DFT results

the gas-phase dissociative electron attachment e⁻ + nPrOH → CH3CH2CH2O + H⁻, parent molecule: 1-propanol / r2SCAN-D4//ωB97X-D3(BJ) (remark: not checked against measurements) / 0 K thermochemical threshold energy: 3.45 eV
the gas-phase dissociative ionization e⁻ + AlCl(AsH3) → AlCl + AsH3⁺ + 2 e⁻ / PBE0-D3(BJ)//ωB97X-D3(BJ) (remark: not checked against measurements) / 0 K thermochemical threshold energy: 9.83 eV
the gas-phase dissociative ionization e⁻ + Ir(hfac)(CO) → Ir(CO) + hfac⁺ (rearranged) + 2 e⁻, hfac: hexafluoroacetylacetonato / r2SCAN-D4//ωB97X-D3(BJ) (remark: not checked against measurements) / 0 K thermochemical threshold energy: 13.96 eV
the gas-phase dissociative electron attachment e⁻ + SiMe3I → SiMe3⁻ + I / B2GP-PLYP-D3(BJ)//ωB97X-D3(BJ) (remark: not checked against measurements) / 0 K thermochemical threshold energy: 2.74 eV
gas-phase dissociative ionization e⁻ + Ta(O)Me2 → TaMe2⁺ + O + 2 e⁻ / PBE0-D3(BJ)//ωB97X-D3(BJ) (remark: not checked against measurements) / 0 K thermochemical threshold energy: 14.66 eV
dissociative ionization of gaseous SiBrI2 into SiI2 + Br⁺ + 2 e⁻ by electron impact / CCSD(T)//ωB97X-D3(BJ) (remark: not checked against measurements) / 0 K thermochemical threshold energy: 13.87 eV
the gas-phase dissociative electron attachment e⁻ + SnCl3(OEt) → SnCl2(OEt) + Cl⁻ / ωB97M-V//ωB97X-D3(BJ) (remark: not checked against measurements) / 0 K thermochemical threshold energy: 0.02 eV
SiH2ClSiH2⁻ formation by electron attachment to gas-phase Si2H5Cl with loss of a neutral hydrogen atom, parent molecule: chlorodisilane / r2SCAN-D4//ωB97X-D3(BJ) (remark: not checked against measurements) / 0 K thermochemical threshold energy: 1.48 eV
gas-phase ion-pair dissociation e⁻ + IrCl2 → IrCl⁺ + Cl⁻ + e⁻ / PBE0-D3(BJ)//ωB97X-D3(BJ) (remark: not checked against measurements) / 0 K thermochemical threshold energy: 9.46 eV
gas-phase EI fragmentation SeBr2 + e⁻ → [SeBr]⁺ + Br + 2e⁻ / PBE0-D3(BJ)//ωB97X-D3(BJ) (remark: not checked against measurements) / 0 K thermochemical threshold energy: 11.11 eV
gas-phase negative ion production via e⁻ + CHF=CF → C2HF + F⁻, parent molecule: 1,2-difluorovinyl radical / B2GP-PLYP-D3(BJ)//ωB97X-D3(BJ) (remark: not checked against measurements) / 0 K thermochemical threshold energy: -1.09 eV
the gas-phase dissociative ionization e⁻ + Sn(allyl)Me3 → SnMe3⁺ + allyl + 2 e⁻ / PBE0-D3(BJ)//ωB97X-D3(BJ) (remark: not checked against measurements) / 0 K thermochemical threshold energy: 8.52 eV
the gas-phase dissociative ionization e⁻ + ZnCl(NH2) → Zn(NH2)⁺ + Cl + 2 e⁻ / PBE0-D3(BJ)//ωB97X-D3(BJ) (remark: not checked against measurements) / 0 K thermochemical threshold energy: 12.54 eV
gas-phase ion-pair dissociation e⁻ + MgCl(SH) → Mg(SH)⁺ + Cl⁻ + e⁻ / B2GP-PLYP-D3(BJ)//ωB97X-D3(BJ) (remark: not checked against measurements) / 0 K thermochemical threshold energy: 8.46 eV
electron-impact ion-pair formation of Ru⁺ and S⁻ from gas-phase RuS / B2GP-PLYP-D3(BJ)//ωB97X-D3(BJ) (remark: not checked against measurements; includes a large, rough spin-orbit shift; an atom's spin-orbit lowering may be too small) / 0 K thermochemical threshold energy: 9.23 eV
the gas-phase dissociative ionization e⁻ + BCl2(NMe3) → BCl2 + NMe3⁺ + 2 e⁻ / PBE0-D3(BJ)//ωB97X-D3(BJ) (remark: not checked against measurements) / 0 K thermochemical threshold energy: 9.02 eV
gas-phase dissociative ionization e⁻ + TaCl(OEt) → TaCl⁺ + OEt + 2 e⁻ / r2SCAN-D4//ωB97X-D3(BJ) (remark: not checked against measurements; a ground state's spin is unsure; a structure keeps a stray imaginary mode) / 0 K thermochemical threshold energy: 12.72 eV
gas-phase ion-pair dissociation e⁻ + Al(GeH3)Cl2 → Al(GeH3)Cl⁺ + Cl⁻ + e⁻ / PBE0-D3(BJ)//ωB97X-D3(BJ) (remark: not checked against measurements) / 0 K thermochemical threshold energy: 8.21 eV
IrI⁻ formation from gaseous IrI(CO) by electron-induced dipolar dissociation with loss of CO⁺ / CCSD(T)//ωB97X-D3(BJ) (remark: not checked against measurements; a ground state's spin is unsure) / 0 K thermochemical threshold energy: 14.30 eV
SiCl2⁻ formation by electron attachment to gas-phase SiOCl2 with loss of a neutral oxygen atom / PBE0-D3(BJ)//ωB97X-D3(BJ) (remark: not checked against measurements) / 0 K thermochemical threshold energy: 4.03 eV
the gas-phase dissociative ionization e⁻ + GeH3(CF3) → GeH3⁺ + CF3 + 2 e⁻ / B2GP-PLYP-D3(BJ)//ωB97X-D3(BJ) (remark: not checked against measurements) / 0 K thermochemical threshold energy: 11.14 eV
gas-phase ion-pair dissociation e⁻ + SiFBrI2 → SiBrI2⁺ + F⁻ + e⁻ / PBE0-D3(BJ)//ωB97X-D3(BJ) (remark: not checked against measurements) / 0 K thermochemical threshold energy: 10.14 eV
MoCl4⁻ formation by electron attachment to gas-phase MoSCl4 with loss of a neutral sulfur atom / PBE0-D3(BJ)//ωB97X-D3(BJ) (remark: not checked against measurements) / 0 K thermochemical threshold energy: 0.01 eV
RuFCl2⁻ formation by electron attachment to gas-phase RuF2Cl2 with loss of a neutral fluorine atom / PBE0-D3(BJ)//ωB97X-D3(BJ) (remark: not checked against measurements; a ground state's spin is unsure) / 0 K thermochemical threshold energy: -0.25 eV